Computed values

According to DFT (PBE), Bi2Ni3Sn2 (space group Cm) has a lowest q = 0 optical phonon frequency ν_opt (minus sign if imaginary) of 73.54 1/cm.